Compound & Symmetry & Functional & Result \\
\hline
GdCo2IrB2 & Cmmm & r2SCAN meta-GGA & modulus of rigidity 134.3 GPa; E-modulus 335 GPa \\
PBr$_{3}$Cl$_{6}$ & P1 & r2SCAN+D4 & magnetic moment per atom 0.0 μB per atom \\
Os4RhIr4 & I4/mmm & GGA-PBE & bulk modulus B$_{0}$ 339 GPa \\
TaMnCoAl & F$\bar{4}$3m & r2SCAN meta-GGA & volume per atom 13 Å³ per atom \\